Q: What does DFT (PBEsol) give for monoclinic Hf7CaS12 (No. 12) (compare: mixture)?
A: The volume in PBEsol is 20.65 Å³ per atom and the formation energy in PBEsol is -1.671 eV per atom.